When Ba₂CdO₃ in C2/c, monoclinic (in the Ba₂ZnO₃ lattice) is calculated with DFT-PBEsol, the mean electron effective mass is 0.45 m_e.
We ran DFT-PBEsol on CdSnO₃ (cadmium metastannate) in C2/m, monoclinic (-2.4% (100) biaxial strain, out-of-plane dimension fixed) and found that its mean electron effective mass is 0.19 m_e.
When Pb₂TiSnO₆ in Pmm2, orthorhombic is calculated with DFT-PBE, the mean electron effective mass is 0.58 m_e.
We ran SCAN on Li2ZrF6 in P-31m (+1% biaxial strain in the (0001) plane, other dimensions held) (remark: doubtful) and found that its mean electron effective mass is 4.57 m_e.
We ran PBE+D3(BJ) on BiSbSTe₂ in R3m, rhombohedral (biaxial ε∥ = -2%, (0001) plane) and found that its mean electron effective mass is 0.15 m_e.
When CdIn2Se4 in P-42m is calculated with DFT-PBEsol, the mean electron effective mass is 0.11 m_e. Experimentally, it has an electron mass of 0.15 m_e (α, 300 K, thermoelectric power).
We ran DFT (r2SCAN) on Rb₂AgSbCl₆ in Fm3̄m, cubic (biaxial ε∥ = +2.4%, (111) plane) and found that its mean electron effective mass is 0.37 m_e.
We ran DFT (LDA) on GeHf₃O₈ in Immm, orthorhombic and found that its mean electron effective mass is 0.56 m_e.
We ran DFT-PBEsol on perovskite sodium trifluorozincate (biaxial ε∥ = -1.5%, (001) plane) and found that its mean electron effective mass is 0.48 m_e.
We ran DFT-PBEsol on Pb₃HfZr₂O₉ in Cmmm, orthorhombic (remark: doubtful) and found that its mean electron effective mass is 0.29 m_e.
When a sheet of SnCdS2 is calculated with DFT-PBE, the mean electron effective mass is 0.38 m_e.
When cubic CsPbBr3 in Pm-3m (-0.8% uniaxial strain along [111]) is calculated with PW91, the mean electron effective mass is 0.22 m_e.